rutile-type zirconia by PBEsol -> energy relative to the P3121 structure -304.4 meV/atom